DFT results

According to ωB97M-V/SMD//B3LYP-D4 with 12 explicit outer waters, the aqueous species VO(H₂O)₅²⁺ (octahedral, S = 1/2) (remark: a structure keeps a stray imaginary mode) has an average summed intrinsic atomic orbital charge of the outer-sphere waters of 0.74 e.